Simulation summary

SnSiO4 (C2), (100) surface, 9.9 Å film / DFT-PBE / γ_surf: 1.29 J/m2
chalcopyrite CuAlS2 (I-42d), (110) surface, 7.5 Å film / PET-OMAD-S+D3(BJ) (machine-learned potential) / γ_surf: 0.90 J/m2
alpha-Ga2O3(0001) surface (No. 167), 9.1 Å film / WC (remark: doubtful: it includes the strain energy of another functional's geometry) / γ_surf: 0.98 J/m2
Al4P3As (R3m), (11-20) surface, 5.9 Å film / MACE-MPA-0 (machine-learned potential) / γ_surf: 0.78 J/m2